DFT results

Crystal, Symmetry, System, Theory, Remark, Isotropic ²⁷Al hyperfine coupling a [MHz], Axial ²⁷Al hyperfine coupling b (A∥ = a + 2b) [MHz]
alpha-Al2O3, R-3c, "Ga on Al's site next to interstitial Cu, charge 0, spin 1/2, about C3 symmetry, nucleus: Al with 6 O at 1.84 to 1.99 Å, 3.35 Å from the atom with the most spin, mean of 3 alike", PBEsol on HSE06 geometries, this charge is never the stable one; the isotropic part lacks core polarization, 7.85, 0.33